Simulation summary

tetragonal In2Te5 in #87 by rev-vdW-DF2 -> lowest optical phonon at the zone centre (negative if imaginary) 44.70 cm⁻¹